First-principles data

| Compound | Symmetry | Case | Method | Remark | Result |
|---|---|---|---|---|---|
| cubic Ra2RuH6(331) surface | Fm-3m | - | r2SCAN+rVV10 | - | surface energy per unit area 0.65 J m⁻² |
| orthorhombic Rb2PtAs2 | Cmcm | - | r2SCAN | - | ρ_calc 5.54 g/cc; cohesion energy 3.20 eV atom⁻¹ |
| TaRhGe | Pnma | interstitial H | r2SCAN | - | binding energy of a single interstitial H atom -0.49 eV; ΔV_rel(H_i) 2.1 Å3; change in total magnetic moment of the cell on adding one H atom 0.00 μ_B |
| WSe2 with Ta impurities at 10^20.6 cm⁻³, grown at 1000 °C under conditions corresponding to 0.75 on a scale from anion-poor (0) to anion-rich (1) | - | - | VASP (PBEsol) | an upper limit | log₁₀(compensating charge density/cm⁻³) 12 |
| LiYSi | P-62m | - | r2SCAN+rVV10 | - | formation energy per atom -0.67 eV atom⁻¹ |
| ThZrO2Se2 | P4mm | - | optB86b-vdW | - | magnetization M 0.00 Bohr magnetons per atom |
| hexagonal CsPb2Cl9 | P6_3/mmc | - | r2SCAN+rVV10 | - | magnetization M 0.00 Bohr magnetons per atom |
| [Ni(pz)2(ZrF6)] (pz = pyrazine) with an applied strain of +2% | - | - | r2SCAN-D4 | - | Xe binding energy 33.2 kJ/mol |
| vacancy on a threefold site of HfO2 at a relative chemical potential Δμ(O) of −4.5 eV | - | - | Our DFT code (r2SCAN, Freysoldt) | Fermi level 2 eV below the conduction edge | E^f 1.37 eV |
| MoSe2 with Ta impurities at 10^20.55 cm⁻³, grown at 1100 °C under conditions corresponding to 0.7 on a scale from anion-poor (0) to anion-rich (1) | - | - | Our DFT code (r2SCAN) | an upper limit | log₁₀(compensating charge density/cm⁻³) 12 |
| tetragonal CuGaI4 | I-4 | - | HSE06 | - | calculated minimum direct energy gap 3.03 eV |
| tetragonal Cd2SCl2 | I-42d | - | r2SCAN | - | calculated minimum direct energy gap 2.32 eV |
| hexagonal SiSb | P6_3/mmc | - | r2SCAN | - | ρ_calc 4.16 g/cc; cohesion energy 3.49 eV atom⁻¹ |
| TlTeF5 | Pnma | - | r2SCAN | - | calculated minimum direct energy gap 5.42 eV |
| orthorhombic LaTeS | Cmce | - | HSE06 | - | calculated bandgap energy 1.13 eV |
| trigonal CsCe2As3 | P-3m1 | - | r2SCAN+rVV10 | - | formation energy per atom -1.20 eV atom⁻¹ |
| Ta2GaC MAX phase | P6_3/mmc | - | r2SCAN | - | formation energy per atom -0.58 eV atom⁻¹ |
| LiNiGa2 | Fm-3m | - | r2SCAN+rVV10 | - | ρ_calc 6.92 g/cc; ΔE vs. competing phases 6 meV atom⁻¹; cohesion energy 3.54 eV atom⁻¹; density of states at the Fermi energy 0.23 per eV per atom |
| zinc-blende ZnPo | - | - | HSE06+D3 | - | calculated bandgap energy 0.62 eV |
| monoclinic cobalt diphosphide (CoP2) | P2_1/c | - | r2SCAN | - | atomic volume 12.9 Å3/atom |
| Rh7Si6Te8 | P21/c | - | r2SCAN+rVV10 | - | atomic volume 19.4 Å3/atom |
| trigonal NiAuSn2 | P-3m1 | - | r2SCAN | - | atomic volume 19.5 Å3/atom |
| orthorhombic Cd2SbO2(PO4) | Cmc2_1 | - | r2SCAN | - | formation energy per atom -1.82 eV atom⁻¹ |
| cubic Lu2HgS4 | Fd-3m | - | r2SCAN+rVV10 | - | ρ_calc 6.72 g/cc; ΔE vs. competing phases -3 meV atom⁻¹; cohesion energy 4.91 eV atom⁻¹ |